DFT results

α-gallium nitride, Li on the Ga site adjacent to a F interstitial defect, charge -2, spin 1/2, about Cs symmetry, nucleus: Ga with 4 N at 1.93 to 1.98 Å, 1.93 Å from the atom with the most spin, mean of 2 alike by r2SCAN on HSE06 geometries (remark: the isotropic part lacks core polarization; in a test radical the isotropic part was over 25% off the all-electron value) → isotropic hf interaction constant a of ⁶⁹Ga -78.7 MHz, dipolar hyperfine coupling T(⁶⁹Ga) (A∥ = A$_{iso}$ + 2T) -2.16 MHz
β-gallium oxide (space group #12), Ca on the Ga site adjacent to a H interstitial defect, charge +1, spin 1/2, on the Ga site with 6 O at a mean 2.00 Å, about C1 symmetry, nucleus: Ga with 6 O at 1.94 to 2.07 Å, 4.39 Å from the atom with the most spin by r2SCAN on HSE06 geometries (remark: the isotropic part lacks core polarization; in a test radical the isotropic part was over 25% off the all-electron value) → isotropic hf interaction constant a of ⁶⁹Ga -15.3 MHz, dipolar hyperfine coupling T(⁶⁹Ga) (A∥ = A$_{iso}$ + 2T) 0.87 MHz